Calculated properties

Task: estimate the HSE06 result for Sc₄Sb₃AsO₁₂ (space group R3m, No. 160).
Answer: density ρ 4.567 g/cm3, mean nearest-neighbour (NN) spacing 1.960 Å, lattice constant a 11.64 Å, cell parameter along the c axis 7.550 Å, As–neighbour distance averaged over the 3 closest atoms 1.802 Å and Sb–neighbour distance averaged over the 3 closest atoms 1.994 Å

Q: What does PBEsol give for Au₅Ni₄ (space group I4/mmm, No. 139)?
A: The density ρ is 15.95 g/cm3, the mean nearest-neighbour (NN) spacing is 2.614 Å, the lattice constant a is 8.443 Å, the cell parameter along the c axis is 3.563 Å and the Ni–neighbour distance averaged over the 12 closest atoms is 2.702 Å.

Q: What does r2SCAN give for Nb3Ge (space group Cmcm)?
A: The density ρ is 8.527 g/cm3, the mean nearest-neighbour (NN) spacing is 2.769 Å, the lattice constant a is 6.066 Å, the lattice parameter b is 9.544 Å, the cell parameter along the c axis is 4.727 Å and the Nb–neighbour distance averaged over the 11 closest atoms is 2.896 Å.
Experimentally, Nb3Ge (β-W type, Pm-3n) has a density of 8.47 g/cm³ (X-ray density).

Task: estimate the r2SCAN result for Ta2NbAg6 (space group R-3m).
Answer: density ρ 11.91 g/cm3, mean nearest-neighbour (NN) spacing 2.695 Å, lattice constant a 8.102 Å, cell parameter along the c axis 8.107 Å, Nb–neighbour distance averaged over the 14 closest atoms 2.974 Å and Ta–neighbour distance averaged over the 14 closest atoms 2.975 Å